{"compound": "amorphous InGaZnO4 (cooled at 3 K/ps)", "system": "Zn atom (bonded to 4 O; 3.00 Å from the defect) at an O vacancy holding one H (charge -1; as H on metal; the missing O was bonded to 2 Ga and 1 Zn; nearest metals Ga at 1.6 Å, Zn at 1.7 Å, Ga at 2.1 Å, Ga at 3.1 Å and Zn at 3.5 Å)", "method": "r2SCAN", "remark": "such values missed their lab check; a learned potential made the glass; it may ionize in a larger cell; metals trap two of the electrons, and in HSE06 such forms are almost never as stable as charge +1", "quadrupole coupling C_Q of ⁶⁷Zn [MHz]": -8.3, "field-gradient asymmetry η": 0.88}